Computed values

Pt4SSe7 (P3m1), neutral Se vacancy (site 4 of 7), 36-atom cell, from the pure elements by r2SCAN+D3(BJ)-ATM -> formation energy 2.0 eV
Pd1 Si2 Ti2 (P4/mbm), neutral Pd-on-Ti antisite, 30-atom cell by DFT-LDA (remark: doubtful: the average over energy may be far from the value at the Fermi level itself, and can even change the other way) -> density of states within about 0.4 eV of the Fermi level 0.629 states/eV per atom
tantalum disilicide (P3_112), Ir dopant on a Si site, 1 in 18 by r2SCAN+SOC -> substitution energy 1.0 eV
Ge1 Se6 Sn5(010) surface (C2/m), 6.2 Å film by DFT (PBEsol) -> surface energy 0.5 J/m²
S7 Se1 Sn3 Ta1 (P3m1), Sb dopant on a Ta site, 1 in 4 by r2SCAN+D3(BJ) -> substitution energy 1.8 eV
Ru1 Ti4(10-10) surface (R-3m), 6.4 Å film by r2SCAN meta-GGA -> surface energy 2.5 J/m²
As4 In5 P1(100) surface (I4/mmm), 4.0 Å film by WC -> work function 4.6 eV
Bi1 Ga2 In6(010) surface (C2/m), 4.7 Å film by HSE06 hybrid DFT -> calculated band gap 0.0 eV
Au1 Ba1 Si1 Zn2 (I4mm), Cd dopant on a Zn site, 1 in 10 by HSE06 hybrid DFT -> density of states within about 0.4 eV of the Fermi level 0.313 states/eV per atom
Nb5Pd4As4 (I4/m), (110) surface, 7.4 Å film by DFT (PBEsol) -> surface energy 1.6 J/m²
C3 Ca3 Cl2 (Cmcm), B dopant on a C site (4-fold site), 16.7% B by DFT-LDA -> calculated widest gap near the Fermi level 1.092 eV, calculated gap between filled and empty levels 0.000 eV
Au6 Ba1 Ge1(11-20) surface (R-3m), 10.2 Å film by DFT (PBEsol) -> work function 4.6 eV